DFT (r2SCAN) gives WMoTe4 (space group P-6m2) a mean atomic volume of 27 Å³ per atom.
r2SCAN+rVV10 gives orthorhombic Mg2 Se4 W1 (space group Pmc2$_{1}$, no. 26) a density of 5.98 g/cm^3, a signed distance to the hull of all other phases (positive above) of 92 meV per atom and an energy of cohesion of 4.28 eV per atom.
DFT (r2SCAN) predicts that Fe4C (space group I4/mmm) has a shear modulus of 57 GPa and a Young's modulus (Y) of 154 GPa.
r2SCAN+rVV10 predicts that rhombohedral Ca1 Hg1 Po1 Te1 (space group R3m, no. 160) (non-spin-polarized) has a calculated energy gap of 0.0 eV.
r2SCAN+rVV10 predicts that monoclinic Nb2 O7 Ru1 (space group P2$_{1}$/c, no. 14) has a density of 5.82 g/cm^3, a signed distance to the hull of all other phases (positive above) of 21 meV per atom, an energy of cohesion of 6.42 eV per atom and a DOS at the Fermi level of 0.16 per eV per atom.
r2SCAN+rVV10 predicts that La2Ag2MgSe5 (space group C2/m) has a ΔE$_{f}$ of -1.5 eV per atom.
DFT (r2SCAN) gives Al3C2N (space group P2/m) a mean atomic volume of 11 Å³ per atom.
DFT (r2SCAN) gives half-Heusler NbRuSb (space group F-43m) a shear modulus of 73 GPa and a Young's modulus (Y) of 194 GPa.
DFT (r2SCAN) gives tetragonal Al2 Ga1 Ni4 (space group I4/mmm, no. 139) a bulk modulus B$_{0}$ of 182 GPa.
DFT (r2SCAN) predicts that orthorhombic Ag1 Ba2 O5 Sb1 (space group Cmmm, no. 65) has a density of 6.67 g/cm^3 and an energy of cohesion of 4.70 eV per atom.
DFT (r2SCAN) predicts that orthorhombic F1 O2 Te1 (space group Imm2, no. 44) has a mean atomic volume of 15 Å³ per atom.
r2SCAN+rVV10 gives tetragonal Te5 Ti4 (space group I4/mmm, no. 139) a calculated energy gap of 0.0 eV.
r2SCAN+U gives CsFeO2 (space group C2/c) a shear modulus of 10 GPa and a Young's modulus (Y) of 27 GPa.
DFT (r2SCAN) predicts that Ba3WInP4 (space group P6322) has a density of 5.34 g/cm^3, a signed distance to the hull of all other phases (positive above) of 298 meV per atom, an energy of cohesion of 4.03 eV per atom and a DOS at the Fermi level of 0.56 per eV per atom.
DFT (r2SCAN) predicts that cubic C5 Fe12 Mo12 (space group F$\bar{4}$3m, no. 216) has a bulk modulus B$_{0}$ of 220 GPa.
r2SCAN+rVV10 gives triclinic N2 O7 Si1 (space group P$\bar{1}$, no. 2) a calculated energy gap of 1.3 eV.
DFT (r2SCAN) predicts that tetragonal Be1 O8 Pd1 W2 (space group P4$_{2}$/m, no. 84) has a mean atomic volume of 22 Å³ per atom.
DFT (r2SCAN) gives orthorhombic Cu3 Se5 Ti2 Tl1 (space group Cmcm, no. 63) a density of 6.63 g/cm^3, a signed distance to the hull of all other phases (positive above) of 115 meV per atom and an energy of cohesion of 3.97 eV per atom.
DFT (r2SCAN) predicts that the (10-11) surface of SrCO3 (space group P63/mmc) (remark: may be polar) has a γ$_{surf}$ of 0.9 J m-2.
r2SCAN+DMFT at 600 K with a fixed double counting, paramagnetic predicts that tetragonal Co4 Zn5 (space group I4/mmm, no. 139) (double counting: fixed, bands: r2scan, kelvin: 600) has a band gap of the paramagnetic state from DMFT of 0.0 eV, a DMFT long-time local moment along one axis in the paramagnetic state, maximum over sites of 0.67 Bohr magnetons and a max. local √⟨m_z²⟩ (DMFT) of 1.48 Bohr magnetons.
Experimentally, FeO(OH) (α (goethite), Pnma) has an ordered moment of 4 μB (for Fe). Experimentally, FeO(OH) (α, goethite, Pnma) has a saturation magnetisation of 0.0025 T (298 K, approximate, weak ferromagnetism of antiferromagnet). r2SCAN+U+rVV10 gives monoclinic iron oxyhydroxide (space group Cm, no. 8) a maximum local magnetic moment of 3.99 Bohr magnetons, a J$_{s}$ of 0.00 T and a lowest energy among non-FM spin configurations, referenced to FM of -177 meV per magnetic atom.
r2SCAN+rVV10 predicts that monoclinic Mg5 P2 Si1 (space group C2, no. 5) has a mean atomic volume of 22 Å³ per atom.
DFT (r2SCAN) gives MgTaO3 (space group Pbcn) a magnetic moment per atom of 0.0 Bohr magnetons per atom.
r2SCAN+rVV10 predicts that triclinic Ge1 S1 Se1 (space group P$\bar{1}$, no. 2) has a calculated direct gap E$_{g}$^dir of 2.15 eV.